Calculated properties

[DFT (r2SCAN)] La2NiCu3 (Pmm2): bulk modulus K = 76 GPa
[DFT (r2SCAN)] Pt4Cu5Al (P-1): avg. Bader charge (Pt) = -0.85 e, avg. Bader charge (Cu) = 0.26 e, avg. Bader charge (Al) = 2.13 e
[DFT (r2SCAN)] Zr2Pd9Sb (P4/mmm): ρλ along the worst axis = 68.3 ×10⁻¹⁶ Ω m²
[r2SCAN+rVV10 shifted to the HSE06 gap] C13H9BrO (P-1): 589 nm refractive index along an indicatrix axis inclined at 4° to b = 1.61, refractive index for 589 nm light polarised at an angle of 18° to the a-axis = 1.95, principal refractive index at 589 nm (axis inclined 27° to c) = 2.13
[r2SCAN+rVV10] CsK2TlBr6 (R3): Cs-site V_zz = 4.69 ×10²¹ V/m², electric field gradient asymmetry η at the cesium nucleus = 0.00, absolute value of eQV_zz/h at the cesium nucleus = 0.389 MHz, highest pure quadrupole resonance frequency of cesium = 0.083 MHz, Tl-site V_zz = -1.45 ×10²¹ V/m², electric field gradient asymmetry η at the thallium nucleus = 0.00
[DFT (r2SCAN)] Fr2KInF6 (Fm-3m): mean Bader basin volume V_Bader of Fr = 38.5 Å3, mean Bader basin volume V_Bader of K = 18.2 Å3, mean Bader basin volume V_Bader of In = 11.0 Å3, mean Bader basin volume V_Bader of F = 16.3 Å3
[DFT (r2SCAN)] CuIn2 (Fddd): number of electrons in occupied 3d states per Cu atom = 9.7, Cu 3d-band center vs. E_F (occupied states) = -3.56 eV, number of electrons in occupied 5s states per In atom = 1.2, In 5s-band center vs. E_F (occupied states) = -5.21 eV, number of electrons in occupied 5p states per In atom = 2.0, In 5p-band center vs. E_F (occupied states) = -3.77 eV
[r2SCAN with spin–orbit coupling] K7O2I2Cl (I4/mmm): SOC-induced valence-band spin splitting = 0.00 meV, α (VB spin splitting) = 0.00 eV Å, conduction-band spin splitting Δ_c = 0.00 meV, CB spin-splitting coefficient α = 0.00 eV Å
[DFT (r2SCAN)] CuZnAl4 (I41/amd): plasma energy = 6.47 eV, Fermi-surface rms average of v_F = 10.2 ×10⁵ m/s, ρ_0λ product = 13.2 ×10⁻¹⁶ Ω m², ħω_p,min = 6.45 eV, maximum plasma frequency = 6.48 eV, best-axis ρλ = 12.7 ×10⁻¹⁶ Ω m²
[DFT (r2SCAN)] BaAg2ZrF8 (P2/m): Zr-site V_zz = 12.6 ×10²¹ V/m², electric field gradient asymmetry η at the zirconium nucleus = 0.08, absolute value of eQV_zz/h at the zirconium nucleus = 53.8 MHz, highest pure quadrupole resonance frequency of zirconium = 16.1 MHz
[DFT (r2SCAN)] Rh4Ir5Pt (C2/m), 193Ir nuclear gamma resonance (NGR) spectrum: average isomer shift relative to Ir metal = 0.30 mm/s
[r2SCAN+rVV10] BiAuSeS (R3m): electron effective mass = 0.25 m_e